Li2H6S3O [Cm] by SG4 (remark: doubtful: it includes the strain energy of another functional's geometry) -> mixing energy relative to LiH3O2 and LiH3S2 in the C2/m structure 58.26 meV/atom